First-principles data

rhombohedral Ga(NO2)3 in R-3c by r2SCAN meta-GGA -> bulk elastic modulus 14 GPa
cubic EuBr2(100) in Pa-3 by r²SCAN+rVV10 -> specific surface energy 0.35 J m-2
tetragonal KCa2Y2Mg2Co6Si6 in I4/mmm by r²SCAN+rVV10 -> E_f -0.53 eV per atom
trigonal Nb4Al4Si2C9 in P-3m1 by DFT (PBEsol) -> atomic volume 11.0 A^3/atom
tetragonal Sr4ON2 in I4/mmm by r2SCAN meta-GGA -> computed band-gap energy 0.00 eV
monoclinic Mn3Sc2O6 in C2/m by HSE06 hybrid DFT -> atomic volume 11.8 A^3/atom
tetragonal CsTl(SeH)2 in I4/m, substitutional As impurity at the Se site by the study of a defect (r²SCAN+rVV10, against HSE06's band edges) -> defect formation enthalpy at mid-gap E_F under the growth conditions most favourable to the defect 1.39 eV
TlTaO4 in P2/c by HSE06 hybrid DFT -> computed minimum direct energy gap 3.89 eV, computed electronic band gap E_g with SOC included 3.66 eV
tetragonal LiAl3As2Se2 in P-4m2, substitutional Ge impurity at the As site by r²SCAN+rVV10, against HSE06's band edges -> acceptor transition level of the dopant relative to the valence-band maximum 0.89 eV, trap depth of the deepest defect level, relative to the nearest band edge 0.89 eV
rhombohedral VRu3 in R-3m by r2SCAN meta-GGA -> ρ_calc 10.88 g/cm3, E_hull (compound itself excluded from the hull) 153 meV/atom, E_coh 5.93 eV per atom, DOS at E_F 1.00 per eV per atom
Na2Si2O5 in Pccn by r2SCAN meta-GGA -> rigidity modulus 37 GPa, elastic modulus (E) 89 GPa [expt.: Na2Si2O5 (amorphous): shear modulus = 22.9 GPa, Young's modulus = 60.3 GPa]
Ta4NbRe2Se2 in I4/mmm by rev-vdW-DF2 -> E_f -0.37 eV per atom
Sc3RuC4 in Immm, (112) surface by DFT (PBEsol) -> specific surface energy 1.78 J m-2
monoclinic BaIr2S4 in P2_1/m by r2SCAN meta-GGA -> magnetic moment 0.00 μ_B/atom
Pr2Co3Ge5 in Ibam by r2SCAN meta-GGA (remark: 4f levels left out) -> computed band-gap energy 0.00 eV
hexagonal Mg2RhCu3 in P6_3/mmc by r2SCAN meta-GGA -> atomic volume 14.4 A^3/atom